First-principles data

NbW2Cu2Al4 [No. 12]; SevenNet-l3i5 (machine-learned potential) (remark: doubtful: the cell and its end members may not have kept one structure); ΔE_mix vs. C2/m W3Cu2Al4 and C2/m Nb3Cu2Al4 15.39 meV/atom